With r²SCAN molecular dynamics, we obtain for the O primary knock-on atom (PKA) in InGaZnO$_{4}$ (layered, Ga/Zn-ordered, axes b < a < c, PKA bonded to 1 Ga and 3 In, 182-atom supercell, 0 K, recoil along [-1 0.49 -0.37], 60° from the closest bond direction, impact parameter 0.8 Å to the Zn atom 3.7 Å ahead, single trajectory, recoil energy 20.6 eV) (remark: may be off, as a trajectory didn't conserve energy well) a shortest In-In interatomic distance in the supercell during the trajectory of 3.06 angstrom, an In–O distance of closest approach in the simulation cell of 1.84 angstrom, an In–Zn distance of closest approach in the simulation cell of 3.02 angstrom, a shortest O-O interatomic distance in the supercell during the trajectory of 1.28 angstrom, an O–Zn distance of closest approach in the simulation cell of 1.35 angstrom and a shortest Zn-Zn interatomic distance in the supercell during the trajectory of 2.44 angstrom.